Task: estimate the r²SCAN result for tetragonal NaKHgTe₂ [P4̄m2, #115] (remark: doubtful: it includes the strain energy of another functional's geometry).
Answer: formation enthalpy -0.58 eV per atom

Task: estimate the SevenNet-l3i5 (machine-learned potential) result for Pb2SSe [R-3m].
Answer: total-energy difference E − E_C2/m -1.12 meV/atom

Q: What does PBEsol give for hexagonal AuCNS [P6₃mc, #186]?
A: The CBM effective mass is 0.49 m_0.

Q: What does PBEsol+D3(BJ) give for orthorhombic Ge₂N₂O [Imm2, #44] (-1.5% [010] uniaxial strain) (remark: doubtful)?
A: The hole conductivity effective mass (directional harmonic mean) is 1.450 m_0.

Task: estimate the PBEsol result for Hf2NbN3 [I4/mmm] (remark: doubtful).
Answer: mean density of states in a window of roughly ±0.4 eV centred on EF 0.364 states/eV per atom

Task: estimate the SevenNet-0 (machine-learned potential) result for Pd2As [Cmc21] (+1.5% biaxial strain in the (001) plane).
Answer: E(ε) − E(0) 2.266 meV/atom and average of the two in-plane principal stresses (tension taken as positive) 0.845 GPa

Task: estimate the PBEsol result for trigonal Ru₂IrNi [P3m1, #156].
Answer: mean density of states in a window of roughly ±0.2 eV centred on EF 1.042 states/eV per atom

Q: What does LDA give for monoclinic CuBiCl₄ [C2/m, #12]?
A: The atomic volume is 23.4 A^3/atom.

Task: estimate the PBEsol result for cubic PtLi [Pm3̄m, #221] (remark: without LO-TO splitting).
Answer: highest phonon wavenumber at q = 0 (without LO–TO splitting) 455 cm^-1

Q: What does GFN1-xTB (tight binding) give for tetragonal CSi₉ [I4̄, #82]?
A: The hole conductivity effective mass (directional harmonic mean) is 0.544 m_0, the G_Hill is 54.56 GPa, the Hill-averaged Young's modulus is 139.4 GPa, the single-crystal elastic constant C11 is 165.4 GPa and the single-crystal elastic constant C12 is 66.94 GPa.

Task: estimate the PBE+D3(BJ) result for monoclinic W₂S₃Se [Cm, #8] (-1.5% [010] uniaxial strain).
Answer: atomic volume 17.8 A^3/atom

Q: What does SevenNet-0 (machine-learned potential) give for PbSnZr2O6 [R3m]?
A: The single-crystal elastic constant C44 is 29.51 GPa.